{"compound": "MgCu₈In₃", "space_group": "Cm, No. 8", "system": "Zn substituting for In (Zn_In) (next to 12 Cu, 1 In and 3 Mg), 1 in 9", "method": "HSE06", "density of states within about 0.4 eV of the Fermi level [states/eV per atom]": 0.307}
{"compound": "LaRu2Zn2C", "space_group": "P4/mmm", "system": "N substituting for C, 1 in 4", "method": "PBEsol", "density of states within about 0.4 eV of the Fermi level [states/eV per atom]": 0.473}
{"compound": "SrBeSbH", "space_group": "P3m1, No. 156", "system": "(112̄0) facet, 8.4 Å film", "method": "HSE06", "electron affinity [eV]": 2.8}
{"compound": "SrCuTeF", "space_group": "P4/nmm, No. 129", "system": "Cl substituting for Te (Cl_Te), 1 in 8", "method": "r2SCAN", "mean distance from the doped site to its 4 nearest neighbours [Å]": 3.129, "change in volume per atom [%]": 3.620}